DFT results

Task: estimate the DFT (PBEsol) result for CoPd (R-3m) (-1.5% biaxial strain in the (0001) plane) (remark: not the ground state).
Answer: density of states N(E) averaged over approximately EF ± 0.4 eV 1.531 states/eV per atom, maximum site-projected spin moment 1.812 μ_B, E_strain 7.684 meV/atom and average of the two in-plane principal stresses (tension taken as positive) -6.563 GPa
As measured, unstrained CoPd (phase not stated) has an ordered moment of 1.97 μB (for Co, neutron diffraction).

Task: estimate the DFT (PBE) result for a sheet of Sb3ScSe2Te4 (on the lattice of Sb3GaSe2Te4).
Answer: direction-averaged hole mass mh (harmonic mean) 0.793 m_0